DFT results

formula & symmetry & case & functional & energy of formation [eV] \\
\hline
tetragonal Co8 O23 Sr8 & I4mm & neutral Co vacancy defect ($\mathrm{Vac_{Co}}$), site 4b at 0 0.5 0.25, Co-rich & r2SCAN+U & 4.51 \\
double perovskite Sr$_2$NiIrO$_6$ & P2$_1$/c & neutral Ni vacancy defect ($\mathrm{Vac_{Ni}}$), Ni-rich & r2SCAN+U & 3.87 \\
SrMnSbF & P4/nmm & neutral Sb vacancy, Sb-rich & r²SCAN & 2.99 \\
orthorhombic triiron nitride & C222$_1$ & neutral N vacancy defect ($\mathrm{Vac_{N}}$), N-rich & r²SCAN & 0.65 \\
tetragonal Cd1 Ge2 Y2 & P4/mbm & neutral Ge vacancy defect ($\mathrm{Vac_{Ge}}$), Ge-rich & r²SCAN & 1.93 \\
K2NiF4-type dicalcium silicate & - & neutral Ca vacancy defect ($\mathrm{Vac_{Ca}}$), Ca-rich & r²SCAN & 9.09 \\
tetragonal Cu2 Si2 Y1 & I4/mmm & neutral Si vacancy defect ($\mathrm{Vac_{Si}}$), Si-rich & r²SCAN & 2.32 \\
ThCr2Si2-type BaRu2As2 & I4/mmm & neutral Ru vacancy, Ru-rich & r²SCAN & 1.16 \\